{"compound": "Mg2Cu3Zn", "space_group": "P63/mmc", "system": "Li substitutional on Zn (Li_Zn), 1 in 6", "method": "r2SCAN meta-GGA", "density of states N(E) averaged over approximately E_F ± 0.4 eV [states/eV per atom]": 0.333}